According to B3LYP-D4/C-PCM, the third intermediate in the aqueous cleavage of the Si-O bond of Si(C(CH3)3)(OH)2-OSiH3 (a cluster model of a low-k film or a silane's monolayer) by HF with H3O⁺ (3 further explicit waters, etchant at 1 mol/L, its parts already together, associative path; at this point: adduct) has a r(Si–O_leaving) of 2.003 Å, a Si–F bond distance (new bond) of 1.695 Å and a ∠(new bond, bond to LG) of 169 degrees.